Sc2Ni2Zn in Immm was studied in r²SCAN, where its E_f equals -0.49 eV/atom.
YIrAl₅ in P4/mmm, tetragonal was studied in r²SCAN, where its E_f equals -0.69 eV/atom.
Within r²SCAN+rVV10, Rb₂CdAsH in P2₁/m, monoclinic is found to have an E_f of -0.41 eV/atom.
V5CrRu2 in I4/mmm was studied in r²SCAN, where its E_f equals -0.29 eV/atom.